DFT results

According to HSE06 with spin–orbit coupling, holes in Cd(CH4N2S)2(SCN)2·2H2O (P-1) (remark: The holes are so heavy that they may hop rather than move in bands, which the calculation assumes) has a thermopower S with 1e+18 carriers/cm³ at 900 K of 752 μV/K, a thermopower S with 1e+19 carriers/cm³ at 900 K of 554 μV/K, a thermopower S with 1e+20 carriers/cm³ at 900 K of 355 μV/K and a thermopower S with 1e+21 carriers/cm³ at 900 K of 150 μV/K.